Simulation summary

Calculations on Ti on Hf's site in HfO2 (Pca21) (net spin 0 μB at charge 0 and 1 μB at charge -1) with DD-r2SCAN (remark: such values missed their lab check) yield a vertical luminescence energy for conduction-band electron capture, initial defect charge 0 of 1.71 eV, a vertical defect-to-conduction-band transition energy, initial charge -1 of 3.97 eV, a classical (Franck-Condon) emission energy for radiative hole capture at charge -1 of 2.91 eV and an E_abs for hole photoemission to the valence band from q = 0 (vertical) of 5.17 eV.